DFT results

[PET-MAD-S 1.6 (machine-learned potential)] Zr5Mo (space group Cmmm, #65): lowest optical phonon frequency at Γ (imaginary shown as negative) = 79.14 1/cm
[hybrid DFT (HSE06)] WMoVCrC2 (space group P4mm, #99): lowest optical phonon frequency at Γ (imaginary shown as negative) = 129.6 1/cm
[SevenNet-l3i5 (machine-learned potential)] CaMn2P2 (space group P-3m1, #164), -1.5% uniaxial strain parallel to [0001]: lowest optical phonon frequency at Γ (imaginary shown as negative) = 132.7 1/cm
[DFT (PBEsol)] Sc3Ga (space group Pm-3m, #221): lowest optical phonon frequency at Γ (imaginary shown as negative) = 148.2 1/cm, conduction-electron mean free path at room temperature = 1.871 nm